First-principles data

formula & space group & method & result \\
\hline
Y4SiSe3 & Pm-3m & r²SCAN & states at the Fermi level per eV per atom of its element (Y 4d) 0.51; states at the Fermi level per eV per atom of its element (Si 3p) 0.13; states at the Fermi level per eV per atom of its element (Se 4p) 0.062 \\
Ni9Mn2V & P4/mmm & r²SCAN & states at the Fermi level per eV per atom of its element (V 3d) 0.80; states at the Fermi level per eV per atom of its element (Mn 3d) 0.19; states at the Fermi level per eV per atom of its element (Ni 3d) 0.49 \\